Q: What does PET-OMAD-S (machine-learned potential) give for WTi3Si4 [No. 25]?
A: The lowest ω_opt(Γ) (< 0 if imaginary) is 126.2 cm⁻¹.

Task: estimate the DFT (PBE) result for Cs3HBr2 [No. 187].
Answer: lowest ω_opt(Γ) (< 0 if imaginary) 16.78 cm⁻¹

Q: What does DFT (PBEsol) give for MgCdZn2S4 [No. 156] (+3% [0001] uniaxial strain)?
A: The lowest ω_opt(Γ) (< 0 if imaginary) is 43.73 cm⁻¹ and the mean electronic dielectric constant ε_∞ is 5.660.

Q: What does DFT (PBEsol) give for beta-tridymite SiO2 [P63/mmc] (-0.8% uniaxial strain along [0001])?
A: The lowest ω_opt(Γ) (< 0 if imaginary) is -87.26 cm⁻¹.

Task: estimate the DFT (PBEsol) result for PbSnO3 [P4mm].
Answer: lowest ω_opt(Γ) (< 0 if imaginary) -63.25 cm⁻¹

Q: What does PET-OMat-S (machine-learned potential) give for TaW2 [No. 139]?
A: The lowest ω_opt(Γ) (< 0 if imaginary) is 156.7 cm⁻¹.

Q: What does PET-OMAD-S (machine-learned potential) give for a sheet of PtSe2 (+1% uniaxial strain in its plane, at right angles to a shortest lattice vector)?
A: The lowest ω_opt(Γ) (< 0 if imaginary) is 177.3 cm⁻¹.

Q: What does r2SCAN+rVV10 give for Be2RuPt [No. 123] (pressurized to 4 GPa)?
A: The lowest ω_opt(Γ) (< 0 if imaginary) is 119.4 cm⁻¹.

Q: What does MEAM (force field) give for hcp Rh (pressurized to 1.5 GPa)?
A: The lowest ω_opt(Γ) (< 0 if imaginary) is 172.4 cm⁻¹.

Q: What does PW91 give for LaLuO3 [R-3c]?
A: The lowest ω_opt(Γ) (< 0 if imaginary) is -87.39 cm⁻¹.

Task: estimate the PET-OMat-S (machine-learned potential) result for defect chalcopyrite CdGa2Se4.
Answer: lowest ω_opt(Γ) (< 0 if imaginary) 62.44 cm⁻¹

Q: What does PET-OMAD-S (machine-learned potential) give for Cd4Te3Se [P-43m] (+3% biaxial strain in the (111) plane, other dimensions held)?
A: The lowest ω_opt(Γ) (< 0 if imaginary) is 38.58 cm⁻¹.